An O atom (neighbours Zn at 1.90 Å (which has 3 O), Zn at 2.03 Å (4 O), In at 2.15 Å (3 O), Zn at 2.19 Å (5 O); 2.53 Å from the defect) at an O vacancy (charge +1; the missing O was bonded to 1 In and 3 Zn; nearest metals In at 1.6 Å, Zn at 1.9 Å, Zn at 2.3 Å, Zn at 2.4 Å and Ga at 3.6 Å) in amorphous InGaZnO4 cooled from the melt at 270 K/ps was studied in HSE06 on r2SCAN geometries (remark: not checked against measurements; a learned potential made the glass; this form is never the stable one in HSE06), where its ¹⁷O a_iso equals -45.3 MHz, its ¹⁷O hyperfine coupling A_xx (smallest-magnitude principal value) equals -29.2 MHz, its ¹⁷O hyperfine coupling A_yy (intermediate-magnitude principal value) equals -29.6 MHz and its ¹⁷O hyperfine principal value (largest in magnitude) equals -77.2 MHz.